DFT results

K2HoYSe4 (No. 10) / r2SCAN+rVV10 / distance to the next valence band 0.00 eV